DFT results

| formula | symmetry | theory | result |
|---|---|---|---|
| ordered SrCd0.5Zn0.5OSe | P3m1 | r2SCAN meta-GGA | field gradient Vzz (Cd) -10.4 ×10²¹ V/m²; field gradient's asymmetry (Cd) 0.00; field gradient Vzz (Zn) -7.60 ×10²¹ V/m²; field gradient's asymmetry (Zn) 0.00; quadrupole coupling size (Zn) 22.4 MHz; highest NQR line (Zn) 6.72 MHz |
| FrTiVF6 | Imma | r2SCAN+U | field gradient Vzz (Fr) -3.83 ×10²¹ V/m²; field gradient's asymmetry (Fr) 0.66; field gradient Vzz (Ti) 6.86 ×10²¹ V/m²; field gradient's asymmetry (Ti) 0.94; quadrupole coupling size (Ti) 41.0 MHz; highest NQR line (Ti) 7.94 MHz |